Calculated properties

Q: What does ωB97M-V//r2SCAN+rVV10 with a CCSD(T) cluster correction give for the reaction O-SiH(NMe2)2* + NH3 → O-SiH(NH2)(NMe2)* + HNMe2 (co-reactant's ligand exchange; following O-H* + SiH(NMe2)3 → O-SiH(NMe2)2* + HNMe2; the grafted Si is bonded to one O of the surface) on α-cristobalite SiO2(101) terminated by 4.9 non-geminal single silanol groups per nm² (A = 1.63 nm² per surface cell) (remark: r2SCAN+rVV10 missed its lab check on barriers; a higher saddle may lie on the way; the saddle covers only a later part of the step; the saddle may be that of another motion)?
A: The ΔE‡ (largest minimum-to-saddle-point energy rise) is 0.72 eV and the transition state energy with respect to the isolated reactants is 0.06 eV.

Task: estimate the rev-vdW-DF2//r2SCAN+rVV10 result for the reaction O-H* + O-InMe2* → (O)2InMe* + CH4 (later ligand exchange; following O-H* + InMe3 → O-InMe2* + CH4; the grafted In is bonded to two O of the surface) on hydroxylated monoclinic HfO2(001), with 7.6 bridging OH per nm² (1.06 nm² cell) (remark: r2SCAN+rVV10 missed its lab check on barriers).
Answer: activation energy 1.10 eV and reverse barrier from the adsorbed products 1.42 eV